Calculated properties

| compound | space group | method | volume per atom [Å³/atom] |
|---|---|---|---|
| Zn2WO5 | C2/c | DFT-r2SCAN | 13.1 |
| Sn3O5Te | P2/m, monoclinic | r2SCAN+rVV10 | 15.7 |